{"compound": "single Bi atom adsorbed at the B step edge (triangular microfacet) of Pd(111)", "method": "transition-state theory on PBEsol", "remark": "the same calculation in r2SCAN+rVV10 missed its lab check on barriers; the program warned about an electronic state", "single-path rate of terrace migration by hopping at 25 °C [s⁻¹]": 1.8e+10, "single-path rate of terrace migration by hopping at 100 °C [s⁻¹]": 4.3e+10}
{"compound": "pristine (100) facet of MgO", "system": "one impact of a neutral 35 eV Ar atom, incident along the normal, aimed at a point 0.1 Å from the highest Mg atom, on a line that passes 0.10 Å from Mg at the top and 0.09 Å from O 2.1 Å below the top, slab at 0 K, depths below the host's highest atom, negative above it", "method": "r2SCAN molecular dynamics", "remark": "one trajectory, not a mean", "projectile depth position (t = 1 fs) [Å]": -4.02, "projectile depth position (t = 6 fs) [Å]": -3.37, "projectile depth position (t = 11 fs) [Å]": -2.72, "projectile depth position (t = 16 fs) [Å]": -2.07, "projectile depth position (t = 21.3 fs) [Å]": -1.43, "projectile depth position (t = 23.7 fs) [Å]": -1.20}
{"compound": "AsH3 adsorbed on Ge(100)-(2×1), with one OH and one H on each dimer, and every OH on the same side of the row", "system": "coverage 0.78 per nm², intact", "method": "rev-vdW-DF2//r2SCAN+rVV10", "remark": "not checked against measurements", "E_slab+ads − E_slab − E_ads,free [eV]": -0.28}
{"compound": "bare Au(111) following chlorine adsorption, 13.7 × 10¹⁴ cm⁻² Cl added", "system": "lateral cell area of 0.87 nm²", "method": "r2SCAN+rVV10", "remark": "a rebuilt layer, which a real surface needn't reach", "⟨q_Bader⟩ before modification, surface Au sites taking up 1 added Cl [e]": -0.03, "mean Bader charge of surface Au bonded to 1 added Cl, after modification [e]": 0.16, "initial mean bond distance to back-bonded Au neighbours, intact bonds, for surface Au that takes up 1 added Cl [Å]": 2.906, "avg. Au-Au back bond length, modified surface, intact bonds, surface Au with 1 added Cl [Å]": 2.882}
{"compound": "wurtzite GaN", "system": "complex formed by a Mn substitutional on Ga and an Al substitutional on Ga, charge +1, spin 3/2, about C1 symmetry, nucleus: Ga with 4 N at 1.93 to 2.00 Å, 3.19 Å from the atom with the most spin", "method": "DD-PBE0 on HSE06 geometries", "⁶⁹Ga nuclear quadrupole coupling eQV_zz/h [MHz]": 16.5, "net spin within the atom's Voronoi cell [electrons]": 0.009}
{"compound": "surface-hydroxylated (0001) α-Al₂O₃ (areal density of bridging OH = 15.3 nm⁻²)", "system": "surface Al atom (bonded to 5 O; 1.4 Å below the adsorbate-free surface's top heavy atom; one of 2 alike) beside reacted TaBr5 (turned into Br5HOTa (with OH from the slab, with no bond to the surface)), θ = 0.73 nm⁻²", "method": "r2SCAN ΔSCF on r2SCAN+rVV10 geometries", "remark": "its lab check passed, but had no case like this; other products may be lower", "Al 2p3/2 binding energy shift relative to the substrate peak [eV]": 0.42, "Al 2p3/2 XPS shift due to initial-state effects, measured from the substrate's own peak [eV]": 0.30, "ΔBE_final(Al 2p3/2) vs. substrate peak [eV]": 0.12}
{"compound": "vacant O site near the boundary between HfO₂ and GaN(0001)", "system": "3.0 Å into the amorphous HfO2 from interface 1, the Ga face, (0001), of GaN against HfO2, total charge +1, reaction: H in the O vacancy → the vacancy + H on a nearby anion", "method": "r2SCAN + harmonic transition-state theory", "remark": "one path at one site in one model; only H's modes are counted, with one too many at the saddle; no tunnelling; not checked against measurements", "ratio of forward rate constants for H and D, kf(H)/kf(D), at 125 °C": 0.8, "ratio of forward rate constants for H and D, kf(H)/kf(D), at 400 °C": 0.9}
{"compound": "RhSi", "space_group": "Pnma, #62", "system": "Be diffusion by exchange with a vacancy, Si sublattice, paired with V_Si, lattice parameters b < a < c", "method": "r2SCAN", "Bader charge of Be in the lowest-energy configuration [e]": 1.50, "μ(Be) in the lowest-energy state [μB]": 0, "defect relaxation volume in the ground state [Å³]": -7.9, "d_min(Be-Rh) in the lowest-energy configuration [Å]": 2.40, "d_min(Be-Si) in the lowest-energy configuration [Å]": 2.57}
{"compound": "In-Ga-O in the amorphous phase (In:Ga at. ratio 1:5)", "system": "O atom (neighbours Ga at 1.85 Å (which has 4 O), Ga at 1.90 Å (5 O), In at 2.10 Å (6 O); 2.37 Å from the defect) at an O vacancy (charge +2; the missing O was bonded to 1 In and 2 Ga; nearest metals In at 2.3 Å, Ga at 2.5 Å, Ga at 2.9 Å, Ga at 3.1 Å and Ga at 3.3 Å)", "method": "r2SCAN with a full core hole", "remark": "such values missed their lab check; a learned potential made the glass; includes a lasting rearrangement of the glass", "O K-edge NEXAFS onset shift referenced to the same atom without the defect [eV]": -0.88, "E_centroid(with defect) − E_centroid(without defect) for the same atom's O K-edge absorption [eV]": 0.27}
{"compound": "MoN", "space_group": "Pnma, #62", "system": "interstitial Br (Brᵢ) diffusion, Br on the N site with that N atom displaced, slowest direction, along [001]", "method": "PBEsol + harmonic transition-state theory on rescaled r2SCAN geometries and vibrations", "remark": "not checked against measurements; the small cell strains the interstitial, raising its energy; the small cell strains the saddle, raising its energy; the barrier along one axis is at rougher settings; one hop wasn't confirmed by a DFT saddle, so a barrier may be higher; a lower path may have been missed; most of the impurity would be trapped at vacancies, so a measured diffusivity would be lower", "log10 of the diffusion coefficient in m²/s at 100 °C": -76.0, "log10 of the diffusion coefficient in m²/s at 400 °C": -45.0, "log10 of the diffusion coefficient in m²/s at 800 °C": -30.6, "Arrhenius activation energy Ea of diffusion at 400 °C [eV]": 5.15, "log10 D0 (D0 in m²/s, T = 400 °C)": -6.4}
{"compound": "amorphous LaAlO3", "system": "reaction Al-O + H2S → Al-SH + H-O of one molecule with one Al-O bond, at one 1.76 Å bond picked as typical, with the attacked Al bonded to 4 O, and the leaving O to 2 Al and 1 La at angles of 120° and 134° to the bond", "method": "r2SCAN on r2SCAN+rVV10 geometries", "remark": "the same calculation in r2SCAN+rVV10 missed its lab check on reaction energies; a learned potential made the glass; other bonds change too; the search is unsure in glasses with a metal; the molecule falls apart with no barrier; the attacked bond doesn't fully break", "net reaction energy E_rxn (reference: molecule in vacuum and empty glass matrix, negative values favorable) [eV]": 2.50}
{"compound": "near-interface V_O, amorphous Al₂O₃ on 1L MoS₂", "system": "layer: amorphous Al₂O₃, distance from interface 1: 2.1 Å, bonded atoms: 3 Al", "method": "HSE06+D3(BJ)", "remark": "one site in one model", "total spin magnetisation in charge state +2 [μB]": 0.00, "smallest Al-Al interatomic distance across the vacant site (charge state +2) [Å]": 4.26}
{"compound": "one more H atom on NiAl(110) with Al/Ni termination and 14.9 H per nm² already adsorbed", "system": "simulation cell of 0.94 nm² in the surface plane", "method": "optB88-vdW//rev-vdW-DF2", "remark": "the same calculation in rev-vdW-DF2 missed its lab check on clean surfaces; the layer rearranges into a higher form than its reference, and a lower one may exist", "ΔEf (vs. H₂(g)) [eV]": -0.08, "weakening of adsorption relative to the clean surface (positive if weaker) [eV]": 0.17}
{"compound": "Ga-Zn-O in the amorphous phase (Ga:Zn at. ratio 2:1)", "system": "O atom (bonded to 2 Ga and 1 Zn; 2.88 Å from the defect) at interstitial H (charge +1; as a hydroxyl; nearest metals Zn at 2.3 Å, Ga at 2.4 Å, Zn at 2.5 Å, Ga at 2.7 Å and Ga at 3.2 Å)", "method": "HSE06 on r2SCAN geometries", "remark": "such values missed their lab check; a learned potential made the glass; includes a lasting rearrangement of the glass", "oxygen-17 quadrupolar coupling C_Q [MHz]": 6.36}
{"compound": "bare Rh(111) substrate", "system": "ordered monolayer of the sulfonic acid C6H6O3S (R-SO3H → RSO3* + ½ H2, R = phenyl), molecular coverage 4.02 nm⁻², 2 per periodic cell", "method": "rev-vdW-DF2", "average number of molecule–surface bonds [per molecule]": 3, "mean bonding distance between oxygen in the molecule and rhodium in the surface [Å]": 2.21}
{"compound": "Si-I", "system": "complex formed by Cr in an interstitial position and a substitutional Sn impurity, charge +1, spin 5/2, about C2v symmetry, nucleus: Cr with 9 Si at 2.48 to 2.78 Å and 1 Sn at 2.84 Å, part of the defect and with the most spin", "method": "r2SCAN on HSE06 geometries", "remark": "not checked against measurements", "⁵³Cr quadrupole coupling constant [MHz]": 1.52}